Simulation summary

r2SCAN+SOC run on Sr₂InAu₃Sn₄ in P-4m2, no. 115 finished: electronic DOS in a window of about ±0.4 eV centered on the Fermi energy = 0.262 states/eV per atom
r²SCAN run on ZrTi₂TaN₄ in P2/m, no. 10, oxygen substitutional on nitrogen (next to 2 Ta, 3 Ti and 1 Zr), 1 out of 16 finished: electronic DOS in a window of about ±0.4 eV centered on the Fermi energy = 0.382 states/eV per atom
HSE06 run on Rh4Pt5Zn in P4/mmm, (101) surface, 10.8 Å film (remark: doubtful: it includes the strain energy of another functional's geometry) finished: specific surface energy = 2.13 J m-2
PBEsol+SOC run on rhombohedral lanthanum gallium oxide, titanium substitutional on gallium, 12.5% Ti doping finished: net μ_spin per cell = 0.993 Bohr magnetons, maximum spin magnetic moment on a single atom = 0.707 Bohr magnetons, maximum magnitude of the site-projected orbital moment = 0.002 Bohr magnetons
PBEsol run on RbK3Na2Bi2 in P3m1, neutral K vacancy (next to 4 Bi, 1 K, 3 Na and 3 Rb), 32-atom cell, from the pure elements finished: ΔEf = 1.08 eV
WC run on Sr₂OsO₆ in P-3, no. 147, scandium substitutional on strontium, 1 out of 6 finished: net μ_spin per cell = 0.990 Bohr magnetons, maximum spin magnetic moment on a single atom = 0.184 Bohr magnetons
PBEsol run on Ba₆FeCoC₈ in P-1, no. 2 finished: formation energy per atom = 0.05 eV atom⁻¹
r²SCAN run on Fe3ZnSb8 in P2/m, Si substituting for Sb (site 2 of 4), 1 in 16 finished: electronic DOS in a window of about ±0.4 eV centered on the Fermi energy = 0.443 states/eV per atom, degree of spin polarisation around EF = -29.62 %, net μ_spin per cell = 8.402 Bohr magnetons, maximum spin magnetic moment on a single atom = 1.891 Bohr magnetons
r²SCAN run on ordered Hf₀.₅Ti₁.₅Ge in Fmm2, no. 42 finished: lattice parameter a = 5.281 Å, lattice constant b = 5.283 Å, c-axis length = 14.59 Å, ρ = 7.626 g cm⁻³, average nearest-neighbour interatomic distance = 2.687 Å, average bond length from Hf to its 5 closest atoms = 2.719 Å
HSE12s run on ScZrTi₂P₂ in I4mm, no. 107, (100)-oriented surface, thickness t = 7.3 Å finished: electronic DOS in a window of about ±0.2 eV centered on the Fermi energy = 0.662 states/eV per atom
vdW-DF3-opt2 run on CuP2BiSe6 in R-3, sheet, 2 layers finished: electron affinity = 4.34 eV
r²SCAN run on Y₂NiGe in P2₁/m, no. 11 finished: formation energy per atom = -0.74 eV atom⁻¹